compound, space group, case, functional, remark, result, observed
Ga₄NAs₂Sb, I4̄2m, "(100)-oriented surface, t_film = 13.8 Å", PBEsol, -, WF 4.79 eV, -
Li2MgIn, Fm-3m, "(110) surface, 9.4 Å film", rMS-RPBEl, doubtful: it includes the strain energy of another functional's geometry, surface energy 0.64 J/m^2, -
SrHfO₃, Cmcm, "substitutional cerium impurity at the strontium site (4-fold site), on 1 of 8 sublattice sites", PET-OMat-S (machine-learned potential), -, substitutional energy 0.62 eV, -
NiHfAs₂, Pnma, -, LDA, doubtful: it includes the strain energy of another functional's geometry, ΔHf -0.71 eV per atom, -
MgCdGe₂P₄, I4̄, "substitutional silver impurity at the cadmium site, on 1 of 5 sublattice sites", WC, doubtful, net spin magnetic moment per cell 0.000 μ_B; maximum local spin moment 0.000 μ_B, -
monoclinic VTe₂, -, -, r2SCAN+D3(BJ), -, magnetic moment per atom 0.48 μB/atom, -
NbCr, Pm3̄m, "neutral chromium-site vacancy, 32-atom host supercell, Cr-rich regime", HSE06, doubtful: it includes the strain energy of another functional's geometry, formation energy 1.20 eV, -
BeSe, P4/nmm, -, HSE06+D3(BJ), -, calculated largest spacing between adjacent energy levels near the Fermi level 3.487 eV; calculated occupied-unoccupied gap 3.487 eV, BeSe (F-43m): band gap = 4.2 eV
Ba3Sr2Pd, Immm, "(010) surface, 9.3 Å film", r2SCAN, -, mean nearest-neighbour (NN) spacing 3.518 Å; slab thickness between the outermost nuclei 6.552 Å; shortest interatomic distance d_min 3.066 Å, -
YHg₃, P6₃/mmc, "(0001)-oriented surface, t_film = 9.7 Å", HSE06, doubtful, electronic DOS in a window of about ±0.2 eV centered on the Fermi energy 0.676 states/eV per atom, -
Ta₄Nb₅W, Amm2, -, PET-MAD-S 1.6 (machine-learned potential), -, ΔHf -0.02 eV per atom, -
Ti₅Ge₃, P6₃/mcm, "substitutional silicon impurity at the germanium site, on 1 of 12 sublattice sites", r2SCAN, -, unit-cell edge length a 7.539 Å; c-axis lattice parameter 5.192 Å; average nearest-neighbor distance at the 11-coordinate dopant site 2.731 Å; per-atom volume change ΔV/V0 -0.359 %, -